Computed values

the reaction cyclo[C(CHCH)CHCHCHCH]* + O* → cyclo[C(CCH)CHCHCHCH]* + OH* on Mo(110) by RPBE//rev-vdW-DF2 (remark: not checked against measurements) -> reaction energy with each species adsorbed separately 0.73 eV
the reaction CH2C* → CHC* + H* on Ru(10-11) by rev-vdW-DF2 (remark: not checked against measurements) -> reaction energy with each species adsorbed separately -0.31 eV